Crystal & Symmetry & Functional & Net magnetic moment [μB per atom] \\
\hline
Fe$_2$K$_3$Si$_2$O$_8$ & P-4 & PBE & 0.00 \\
tetragonal AuCsCl$_3$ perovskite & I4/mmm & r2SCAN+rVV10 & 0.00 \\
La2Au2InBi & Pmc21 & PBE & 0.00 \\
SrCuInS3 & Cmcm & r2SCAN+rVV10 & 0.00 \\
NiCo$_2$B$_3$ & P2$_1$/m & PBE & 0.00 \\
TiCaLi$_2$O$_4$ & I-42m & r2SCAN & 0.00 \\
K$_2$RuO$_4$ (potassium ruthenate) & C2/m & r2SCAN & 0.00 \\
Th4Si3Cl2 & P-3m1 & r2SCAN+rVV10 & 0.00 \\